Simulation summary

We ran r2SCAN on Au7Pd5 in C2/m and found that its states at the Fermi level is 0.36 per eV per atom. When C2H7BaO8P in P2_1/c is calculated with r2SCAN+rVV10, the elastic constant (C11) is 31.5 GPa, the elastic constant (C12) is 27.3 GPa, the elastic constant (C13) is 23.9 GPa, the elastic constant (C22) is 57.5 GPa, the elastic constant (C23) is 35.0 GPa and the elastic constant (C33) is 85.3 GPa. We ran r2SCAN on Sn4AgMg3Ba2 in P-4m2 and found that its electrons per atom (filled shells, Sn 5p) is 3.8 and its band centre from the Fermi level (filled shells, Sn 5p) is -1.88 eV. When BiAu2Ba2Sb in P-6m2 is calculated with r2SCAN+rVV10, the absorption of a small sphere in water (400 to 700 nm) is 15 μm²/μm³ and the absorption of a small sphere in water (700 to 1350 nm) is 2.3 μm²/μm³. When YBa2TlF8 in I-4m2 is calculated with r2SCAN, the electron density of states mass is 5.4 m_e, the effective density of conduction states at 300 K is 3.1e+20 per cm³, the distance to the next conduction band is 1.01 eV, the hole mass is 3.9 m_e, the hole density of states mass is 6.5 m_e and the effective density of valence states at 300 K is 4.2e+20 per cm³. We ran r2SCAN on Au4AgCu5 in Pmmm and found that its formation energy is -0.02 eV/atom. We ran r2SCAN on InNiCoTi in F-43m and found that its formation energy is -0.33 eV/atom. We ran r2SCAN+rVV10 on OsRb2Cl6 in I4/mmm and found that its distance to the next valence band of its spin is 0.47 eV. We ran r2SCAN+U on CrYTeO6 in P-31c and found that its mean spins with what they induce (Cr) is 3 μB. We ran r2SCAN on Sn2PtNiLa in P2_1/m and found that its reflectance (450 nm) is 39 %, its reflectance (550 nm) is 48 %, its reflectance (633 nm) is 51 % and its reflectance (650 nm) is 51 %. When Sc2PtSi2 in Immm is calculated with r2SCAN, the volume is 17.1 Å³/atom. When Al9Zn2La3 in Immm is calculated with r2SCAN, the calculated band gap is 0.00 eV. We ran r2SCAN on discandium carbide in P6_3/mmc and found that its permittivity at 633 nm (ε1) is 7.7 and its permittivity at 633 nm (ε2) is 11. When KFrTe4 in P4/mmm is calculated with HSE06, the calculated band gap with spin-orbit coupling is 0.00 eV. When SrInSn3 in Pnma is calculated with r2SCAN, the plasma frequency is 3.75 eV, the rms Fermi velocity is 5.60 ×10⁵ m/s, the resistivity times mean free path is 21.4 ×10⁻¹⁶ Ω m², the lowest plasma frequency is 3.52 eV, the highest plasma frequency is 4.08 eV and the resistivity times mean free path along best axis is 18.0 ×10⁻¹⁶ Ω m². We ran r2SCAN+rVV10 on ZrTl2CsBr8 in P2/m and found that its states at the Fermi level per eV per atom of its element (Tl 6s) is 0.003, its states at the Fermi level per eV per atom of its element (Tl 6p) is 0.003, its states at the Fermi level per eV per atom of its element (Zr 4d) is 0.001 and its states at the Fermi level per eV per atom of its element (Br 4p) is 0.064.